MgYSn2 (space group I4/mmm), (100) surface, 9.0 Å film by HSE06 => work function φ 3.42 eV
IrLaCa$_2$ (space group Pnma), (100) surface plane, 11.3 Å film by HSEsol => D(E) averaged from about 0.2 eV below to about 0.2 eV above E$_F$ 0.802 states/eV per atom
PdIr$_2$Zr (space group P4/mmm), Hf$_{Zr}$ center, 1 in 8 by HSE06 => substitutional energy -0.14 eV
CrIr (space group P-6m2), (11-20) surface, 12.0 Å film by PBEsol => work function φ 4.74 eV
Ge$_4$Si$_{11}$C (space group Cm), C$_{Si}^{×}$ center (site 11 of 11), 32-atom cell, from the pure elements by LDA (remark: doubtful: it includes the strain energy of another functional's geometry) => E$_{form}$ 1.69 eV
GaAlLu$_2$Zn$_2$Se$_2$Te$_6$ (space group P1) by GAM => harmonic average of the effective mass of holes over crystal directions 0.974 m_e, mixing enthalpy with respect to P1 ZnLuAlSeTe$_3$ and P1 ZnLuGaSeTe$_3$ 0.017 meV per atom
GaRh$_2$V (space group I4/mmm), Vac$_{V}^{×}$ center, 32-atom cell, from the pure elements by PBEsol => E$_{form}$ 1.89 eV
V2WFe (space group Fm-3m) by LDA (VWN) (remark: doubtful: the average over energy may be far from the value at the Fermi level itself, and can even change the other way) => D(E) averaged from about 0.4 eV below to about 0.4 eV above E$_F$ 0.910 states/eV per atom